DFT results

Within PBEsol, Ti3V2Si3 (P63/mcm) is found to have a net magnetization of 0.0 μB/atom.
CaCuIn2 (No. 63) was studied in PBEsol, where its net magnetization equals 0.0 μB/atom.
Within r2SCAN+D4, WSeS (No. 164) is found to have a net magnetization of 0.0 μB/atom.
Y2NbCo2 (Immm) was studied in r2SCAN, where its net magnetization equals 0.0 μB/atom.